Computed values

compound, case, functional, remark, "change in transition-state energy from the clean surface, with both energies relative to the gas [eV]"
reaction Rh(EtCp)(chd)* → Rh(cyclo[CH2CHCHCHCHCH])(EtCp)* + H* on Rh(211) precovered with 11.2 H per nm², "1.78 nm² cell, chd: 1,3-cyclohexadiene", optB88-vdW//rev-vdW-DF2, "the same calculation in rev-vdW-DF2 missed its lab check on clean surfaces' barriers; the barrier may be far too high, as the path may not begin at the reactant's lowest pose; only an estimate, as no saddle converged; it binds differently on the clean surface; further bonds break past the saddle", 1.21
the reaction Mo(CH2CHCHCH2)(CH2CHCCH2)* → Mo(CH2CHCHCH2)* + CH2CHCCH2* on Mo(110) precovered with 8.0 O per nm², 1.12 nm² cell, optB88-vdW//rev-vdW-DF2, "the same calculation in rev-vdW-DF2 missed its lab check on clean surfaces' barriers; the layer rearranges into a higher form than its reference, and a lower one may exist; the clean surface was searched harder than the layer; DFT didn't follow the whole path; it binds differently on the clean surface", 2.54
"HCHO* → CH2* + O* step on ruthenium(0001) carrying 3.1 preadsorbed N,N'-dimethylacetamidinate (Me-amd) ligands per nm²", "1.59 nm² cell, Me-amd: N,N'-dimethylacetamidinate", r2SCAN+rVV10//rev-vdW-DF2, the same calculation in rev-vdW-DF2 missed its lab check on clean surfaces' barriers; the clean surface's cell may differ in width, 0.21
reaction N2H4* → 2 NH2* on Ir(111) precovered with 2.5 Me-amd per nm², "1.61 nm² cell, Me-amd: N,N'-dimethylacetamidinate", rev-vdW-DF2, this method missed its lab check on clean surfaces' barriers; the clean surface's cell may differ in width, 0.59
reaction EtCpH* → (EtCp)* + H* on Ni/Si-terminated NiSi(111) precovered with 1.9 (EtCp) per nm², "1.54 nm² cell, EtCpH: 1-ethylcyclopentadiene", r2SCAN+rVV10//rev-vdW-DF2, the same calculation in rev-vdW-DF2 missed its lab check on clean surfaces' barriers; the clean surface's cell may differ in width, 0.25